Computed values

- Hf(HCl)Cp(NH) adsorbed on Hf/N-terminated HfN(100): rev-vdW-DF2 (remark: some starts fell apart, so it may be short-lived) shortest interfacial Hf–N bond, adsorbate Hf to surface N 2.23 Å, minimum Hf-Hf bond length between adsorbate and surface 3.06 Å, shortest interfacial C–Hf bond, adsorbate C to surface Hf 2.71 Å, shortest interfacial N–Hf bond, adsorbate N to surface Hf 2.32 Å, maximum Hf–C bond distance in the adsorbate 2.59 Å, longest C-C bond length in the adsorbate 1.45 Å